Computed values

Al2CuO4 (I4_1/amd), manganese substitutional on copper, 1/4 substitution by rev-vdW-DF2 -> density of states N(E) averaged over approximately EF ± 0.4 eV 0.504 states/eV per atom, degree of spin polarisation around EF 7.30 %, net spin magnetization integrated over the cell 4.832 μB, largest local spin magnetic moment μ_spin 3.824 μB
AlCuTi (P-6m2), neutral aluminum-on-copper antisite, 36-atom simulation cell by r2SCAN -> density of states N(E) averaged over approximately EF ± 0.4 eV 0.652 states/eV per atom
AlCoCl6, two-dimensional (2D) nanosheet by r2SCAN -> unit-cell edge length a 5.862 Å, out-of-plane distance between the outermost atoms 2.592 Å
Sr2PbO4-type SnCd2O4, neutral tin vacancy, 28-atom supercell, referenced to the pure elements by MACE-MPA-0 (machine-learned potential) -> defect formation energy 10.4 eV
Sc3Si(010) slab (Pnma), t_film = 12.6 Å by HSE06 -> density of states N(E) averaged over approximately EF ± 0.2 eV 0.737 states/eV per atom
AlGaSe3 (Cmc2_1), two-dimensional (2D) nanosheet, 2L by HSE06+D3 -> EA 3.8 eV
SnCu2Te3 (Cm) by r2SCAN -> unit-cell edge length a 7.482 Å, unit-cell edge length b 12.98 Å, lattice constant c 4.362 Å, density ρ 6.059 g/cm3, average nearest-neighbor distance ⟨dNN⟩ 2.609 Å, average distance from Sn to its 4 nearest neighbors 2.826 Å; vs measured: SnCu2Te3 (cubic, F-43m): density = 6.29 g/cm³ (X-ray density, X-ray diffraction)
Y3Ir (Pnma), (100) surface, 10.7 Å film by r2SCAN+SOC -> density of states N(E) averaged over approximately EF ± 0.2 eV 1.274 states/eV per atom
CsCaI3 (Cmcm), Te substituting for I (5-fold site), 1 in 18 by PBEsol -> ΔE_sub 2.4 eV
Co4Fe2CGe2(101) slab (I4/mmm), t_film = 8.3 Å by r2SCAN (remark: doubtful) -> work function Φ 4.7 eV
VWTa2S8 (P3m1), neutral vanadium-on-tantalum antisite (site 1 of 2), 36-atom simulation cell by HSE06+D3(BJ) -> net spin magnetization integrated over the cell 8.017 μB, largest local spin magnetic moment μ_spin 1.718 μB
SnPt3Sc2 (P-3m1) by vdW-DF3-opt2 (remark: doubtful: it includes the strain energy of another functional's geometry) -> ΔHf -1.0 eV per atom
AgAsO3(110) slab (C2/m), t_film = 8.2 Å by HISS (remark: doubtful: it includes the strain energy of another functional's geometry) -> surface energy σ 0.5 J m-2
Mg4NiPtS8 (C2/m) by PBEsol -> V/N 19 A^3/atom
In3NAsSb (Cm) by r2SCAN+SOC -> density of states N(E) averaged over approximately EF ± 0.2 eV 0.090 states/eV per atom
Te (Pm-3m), (311) surface, 10.5 Å film by MVS -> density of states N(E) averaged over approximately EF ± 0.2 eV 0.398 states/eV per atom
Al2BaSe2Te2 (Cccm), neutral selenium vacancy, 28-atom simulation cell by HSE06 -> mean outward NN displacement Δr around the defect -0.158 Å, largest displacement magnitude among host-lattice atoms 0.558 Å
RbIF, slab model of the (101) surface, approximately 8 Å thick, indexed in the ordered unit cell, with Cs on the outermost Rb sites by optB88-vdW -> EA 2.3 eV
AlZnFe2 (P4/mmm) by PBEsol+SOC -> density of states N(E) averaged over approximately EF ± 0.4 eV 0.715 states/eV per atom, largest local spin magnetic moment μ_spin 2.145 μB, largest magnitude of the atomic orbital moment μL 0.060 μB
MnMgC2O6 (R-3), copper substitutional on manganese, 1/4 substitution by PBEsol -> ΔE_sub 2.1 eV
Cu8Au, slab model of the (101) surface, around 10 Å thick, {311} surface in the parent cubic setting, substitutional Pd on the outermost Cu sites by HSE06 -> density of states N(E) averaged over approximately EF ± 0.2 eV 0.254 states/eV per atom
AlAg2Ba(10-10) slab (P6_3/mmc), t_film = 11.9 Å by PBEsol -> surface energy σ 1.0 J m-2
Zr4C3P (R-3m), neutral zirconium vacancy (3-fold site), 32-atom simulation cell by vdW-DF3-opt1 -> density of states N(E) averaged over approximately EF ± 0.4 eV 0.278 states/eV per atom
cubic perovskite SrSiO3, lutetium substitutional on strontium, 1/8 substitution by AM05 (remark: doubtful) -> net spin magnetization integrated over the cell 0.263 μB, largest local spin magnetic moment μ_spin 0.019 μB